orthorhombic OsAsP (Pmn2$_1$, no. 31)
functional: HSE06 hybrid DFT
computed band gap: 1.36 eV

orthorhombic KGaSiSe$_4$ (I222, no. 23)
functional: r2SCAN+rVV10
computed band gap: 2.30 eV

tetragonal ordered Mg$_{0.5}$Cd$_{0.5}$SiAs$_2$ (I$\bar{4}$, no. 82)
functional: G0W0 with spin-orbit coupling
computed band gap: 2.02 eV

triclinic Mg$_8$GaTe$_6$Se$_3$ (P1, no. 1)
functional: HSEsol
computed band gap: 0.95 eV

rhombohedral Ag$_{16}$PtUTa$_{14}$O$_{48}$ (R$\bar{3}$, no. 148)
functional: r2SCANh
computed band gap: 2.44 eV

NaLa12Sn2VO24 (R-3)
functional: HSE06 hybrid DFT
computed band gap: 3.30 eV

orthorhombic sodium iridium boride (Na$_2$IrB) (Immm, no. 71)
functional: r2SCAN meta-GGA
computed band gap: 0.00 eV

chalcopyrite BeGeAs$_2$
functional: G0W0 with spin-orbit coupling
computed band gap: 1.43 eV

Sr9In2As6Te3 (Aem2)
functional: r2SCAN+rVV10
computed band gap: 1.16 eV

AgZn2InTe4 (I-42m)
functional: HSE06+D3
computed band gap: 1.66 eV

Rb2Re3N6H (P63/mcm)
functional: r2SCAN+rVV10
computed band gap: 0.00 eV

cubic ordered CsIn$_{0.5}$Al$_{0.5}$F$_3$ (Fm$\bar{3}$m, no. 225)
functional: HSE06 hybrid DFT
computed band gap: 5.43 eV

triclinic ordered Ba$_{0.5}$Ca$_{0.5}$O$_2$ (P$\bar{1}$, no. 2), spin polarisation off
functional: PBE0
computed band gap: 5.69 eV

monoclinic Bi$_2$SF$_4$ (Cm, no. 8)
functional: HSE06 hybrid DFT
computed band gap: 3.48 eV

InAlF4 (Cc)
functional: r2SCAN meta-GGA
computed band gap: 2.58 eV

monoclinic Ag$_2$HgSiS$_4$ (Pc, no. 7)
functional: HSE06 hybrid DFT
computed band gap: 2.04 eV

ZnGa2Ge2Te2S (P-3m1)
functional: r2SCAN+rVV10
computed band gap: 0.97 eV

triclinic nickel osmium oxide (Ni$_{21}$OsO$_{22}$) (P$\bar{1}$, no. 2)
functional: r2SCAN+U
computed band gap: 0.69 eV

trigonal B$_7$AsP$_6$ (P3m1, no. 156)
functional: HSE06 hybrid DFT
computed band gap: 1.40 eV

orthorhombic lanthanum manganese nitride (La$_2$MnN$_3$) (Immm, no. 71)
functional: r2SCAN+rVV10
computed band gap: 0.14 eV

BiSbO4 (P2/c)
functional: r2SCAN meta-GGA
computed band gap: 1.99 eV

monoclinic AsO$_2$ (P2$_1$, no. 4)
functional: r2SCAN+rVV10
computed band gap: 4.18 eV

K2Os2O9 (P21)
functional: HSE06 hybrid DFT
computed band gap: 2.71 eV

tetragonal tantalum niobium antimonide (TaNb$_2$Sb) (P4/nmm, no. 129)
functional: r2SCAN+rVV10
computed band gap: 0.00 eV